Computed values

[r2SCAN ΔSCF on HSE06 geometries] SiO2 film on the Si(111) substrate in model 2, O atom (bonded to 1 H at 0.96 Å and 1 Si at 1.65 Å with an angle of 116°; 0.7 Å into the amorphous SiO2 from the interface) in a stack (remark: atoms' shifts narrowly missed their lab check; one small model of the interface): oxygen 1s binding energy minus its average over the interior of the amorphous SiO2 layer = -1.08 eV
[HSE06 ΔSCF on r2SCAN geometries] amorphous InGaZnO4, O atom (neighbours Zn at 2.05 Å (which has 5 O), In at 2.12 Å (5 O), In at 2.18 Å (5 O), In at 2.27 Å (5 O); 2.72 Å from the defect) at an O vacancy holding one H (charge +1; as H on metal; the missing O was bonded to 3 In and 1 Zn; nearest metals In at 2.1 Å, In at 2.3 Å, In at 2.4 Å, Zn at 2.4 Å and Zn at 3.0 Å) (remark: not checked against measurements; a learned potential made the glass; without the cell's charged background, about 0.2 eV higher per unit of positive charge): core-electron binding energy shift ΔCEBE of O 1s from the O mean in the defect-free film = -0.02 eV